DFT results

Formula & Case & Functional & Remark & Result \\
\hline
a Si dangling bond (backed by two Ge and one Si) with added SH near the interface of HfO2/SiO2 on Si0.75Ge0.25(001) strained to Si & 0.6 Å into the Si0.75Ge0.25 from interface 4, the lower (001) face of Si0.75Ge0.25 against SiO2 & HISS & one site in one model; the site was built around H, so may be tight; a lower structure may be missing; not checked against measurements & BE relative to a free SH radical (positive = bound), charge state 0 initial and final 2.20 eV; binding energy (positive if bound) relative to a free SH radical (Fermi level at the VBM of Si0.75Ge0.25) 2.20 eV; binding energy (positive if bound) relative to a free SH radical (Fermi level at mid-gap of Si0.75Ge0.25) 2.20 eV; binding energy (positive if bound) relative to a free SH radical (Fermi level at the CBM of Si0.75Ge0.25) 1.84 eV \\
Si dangling bond (backed by three Si) with added SH near the interface of HfO2 on Si(001) & 0.6 Å beneath the top (001) surface of Si in contact with HfO$_2$, interface 1 & HISS & one site in one model; a nearby site is lower; a lower state of another sort isn't counted; the site was built around H, so may be tight; a lower structure may be missing; not checked against measurements & binding energy (positive if bound) relative to a free SH radical (Fermi level at the VBM of Si) 2.01 eV \\